Calculated properties

We ran GGA-PBEsol on ZnWO4·H2O (P-1, no. 2) and found that its ρ is 5.24 g/cc.

When sodium hexafluorophosphate (NaPF6) (R-3, no. 148) is calculated with r²SCAN, the ρ is 3.07 g/cc, the E_hull (compound itself excluded from the hull) is 29 meV atom⁻¹ and the cohesion energy is 4.15 eV atom⁻¹. As measured, NaPF6 (cubic, Fm-3m) has a density of 2.505 g/cm³.

We ran r²SCAN on SnPbBaLi (Cmcm, no. 63) and found that its ρ is 6.39 g/cc, its E_hull (compound itself excluded from the hull) is 2 meV atom⁻¹, its cohesion energy is 3.04 eV atom⁻¹ and its total density of states (TDOS) at EF is 0.39 per eV per atom.

When NaAsSeS (Cc, no. 9) is calculated with r²SCAN+rVV10, the ρ is 3.58 g/cc, the E_hull (compound itself excluded from the hull) is -14 meV atom⁻¹ and the cohesion energy is 3.19 eV atom⁻¹.

We ran r²SCAN on B3N (P-4m2, no. 115) and found that its ρ is 2.88 g/cc, its E_hull (compound itself excluded from the hull) is 328 meV atom⁻¹, its cohesion energy is 6.20 eV atom⁻¹ and its total density of states (TDOS) at EF is 0.08 per eV per atom.

When AlCsS2 (C2/c, no. 15) is calculated with r²SCAN+rVV10, the ρ is 3.09 g/cc, the E_hull (compound itself excluded from the hull) is -75 meV atom⁻¹ and the cohesion energy is 4.23 eV atom⁻¹.

We ran r²SCAN on lead bismuth oxyiodide (PbBiO2I) (Cmcm, no. 63) and found that its ρ is 8.35 g/cc, its E_hull (compound itself excluded from the hull) is -51 meV atom⁻¹ and its cohesion energy is 3.63 eV atom⁻¹.

We ran r²SCAN+rVV10 on SnGeBrF3 (P21, no. 4) and found that its ρ is 4.36 g/cc and its cohesion energy is 3.87 eV atom⁻¹.

We ran r²SCAN on Al2Tc3Re3Th4 (P-6m2, no. 187) and found that its ρ is 12.92 g/cc, its E_hull (compound itself excluded from the hull) is 34 meV atom⁻¹, its cohesion energy is 6.28 eV atom⁻¹ and its total density of states (TDOS) at EF is 0.86 per eV per atom.

When potassium trifluorostannate(II) (KSnF3) (Imm2, no. 44) is calculated with r²SCAN, the ρ is 3.78 g/cc, the E_hull (compound itself excluded from the hull) is 87 meV atom⁻¹ and the cohesion energy is 3.97 eV atom⁻¹.

We ran r²SCAN on Ca4LaN3 (R-3m) and found that its ρ is 3.09 g/cc, its E_hull (compound itself excluded from the hull) is 12 meV atom⁻¹, its cohesion energy is 4.37 eV atom⁻¹ and its total density of states (TDOS) at EF is 0.20 per eV per atom.

We ran r²SCAN+rVV10 on TlNbO3 (R3m) and found that its ρ is 8.41 g/cc, its E_hull (compound itself excluded from the hull) is 47 meV atom⁻¹ and its cohesion energy is 5.85 eV atom⁻¹.

We ran r²SCAN on Cu4Ti (I4/m, no. 87) and found that its ρ is 8.15 g/cc, its E_hull (compound itself excluded from the hull) is 7 meV atom⁻¹, its cohesion energy is 4.14 eV atom⁻¹ and its total density of states (TDOS) at EF is 0.42 per eV per atom.

When CdSbS2Br (C2/m, no. 12) is calculated with r²SCAN+D4, the ρ is 5.08 g/cc and the E_hull (compound itself excluded from the hull) is -15 meV atom⁻¹.

When CdPtZr4 (P4/mmm, no. 123) is calculated with GGA-PBEsol, the ρ is 9.05 g/cc and the total density of states (TDOS) at EF is 0.81 per eV per atom.

We ran r²SCAN+rVV10 on Zn2Lu5N5 (I4/mmm, no. 139) and found that its ρ is 11.12 g/cc, its E_hull (compound itself excluded from the hull) is 49 meV atom⁻¹, its cohesion energy is 5.94 eV atom⁻¹ and its total density of states (TDOS) at EF is 0.12 per eV per atom.